r2SCAN gives the Σ = 5 (310) symmetric tilt boundary about [001] in fcc copper decorated with substitutional ruthenium (1 Ru atom per 0.20 nm² of GB, loaded normal to the GB at 0 K, lateral dimensions fixed, 40-site bicrystal, minimum width 3.6 Å, GB spacing 12 Å, strain relative to the clean bicrystal length, tension positive) a normal component of stress at 0% extension of 0.8 GPa, a normal component of stress at 3% extension of 6.1 GPa, a normal component of stress at 6% extension of 10.4 GPa, a normal component of stress at 9% extension of 13.9 GPa, a normal component of stress at 12% extension of 16.7 GPa and a normal component of stress at 15% extension of 17.8 GPa.
RPBE predicts that a perfect crystal of fcc Ir (pulled normal to (331) at 0 K with the lateral lattice held and no shear, in its smallest cell, which allows no slip, tension positive) has a normal component of stress at 0% extension of 0.1 GPa, a normal component of stress at 3% extension of 16.7 GPa, a normal component of stress at 6% extension of 28.3 GPa, a normal component of stress at 9% extension of 35.7 GPa, a normal component of stress at 12% extension of 39.8 GPa and a normal component of stress at 15% extension of 41.6 GPa.
RPBE gives interstitial C at the Σ5 (310)[001] symmetric tilt grain boundary in bcc Mo (1 C atom per 0.31 nm² of GB, loaded normal to the GB at 0 K, lateral dimensions fixed, 52-site bicrystal, minimum width 5.2 Å, GB spacing 13 Å, strain relative to the clean bicrystal length, tension positive) a normal component of stress at 13.5% extension of 25.7 GPa.
RPBE predicts that Zr substituting for Ni at the Σ5 (310)[001] symmetric tilt grain boundary in CsCl-type NiAl (1 Zr atom per 0.52 nm² of GB, loaded normal to the GB at 0 K, lateral dimensions fixed, 112-site bicrystal, minimum width 5.7 Å, GB spacing 13 Å, strain relative to the clean bicrystal length, tension positive) (remark: not fully relaxed) has a normal component of stress at 17.25% extension of 10.9 GPa, a normal component of stress at 18% extension of 10.8 GPa, a normal component of stress at 21% extension of 10.8 GPa and a normal component of stress at 24% extension of 10.4 GPa.
PBEsol predicts that a perfect crystal of hcp Ru (pulled normal to (10-15) at 0 K with the lateral lattice held and no shear, in its smallest cell, which allows no slip, tension positive) has a normal component of stress at 0% extension of -0.5 GPa, a normal component of stress at 3% extension of 17.9 GPa, a normal component of stress at 6% extension of 31.9 GPa, a normal component of stress at 9% extension of 41.8 GPa, a normal component of stress at 12% extension of 46.5 GPa and a normal component of stress at 12.75% extension of 45.2 GPa.